DFT results

the aqueous cleavage of the Si-O bond of Si(OH)3-OH by water (helped by HF), 3 further explicit waters, etchant at 1 mol/L, an alternative to the lowest path found, associative path
functional: LC-ωPBE-D3(BJ)/SMD//B3LYP-D4
remark: this method missed its lab check
Gibbs energy barrier at 25 °C (largest rise from the reactants or any minimum reached first): 85.6 kJ/mol

TaB2 in P6/mmm, interstitial Au
functional: optB86b-vdW on r²SCAN geometries
remark: not checked against measurements; it pushes an atom of B off its site
solution energy (against bulk Au): 8.68 eV